Simulation summary

Calculations on CdO₃Si in C2/c with r²SCAN yield a ρ of 5.14 g/cm3, a ΔE vs. competing phases of 21 meV atom⁻¹ and a cohesion energy of 5.20 eV per atom. Experiment gives CdO3Si (P21/c) a density of 5100 kg/m³.

With r2SCAN+rVV10, we obtain for As₂CuMg₂Ru in P4/nmm (spin polarisation off) a ρ of 6.02 g/cm3, a cohesion energy of 3.87 eV per atom and a total DOS at the Fermi energy of 0.286 per eV per atom.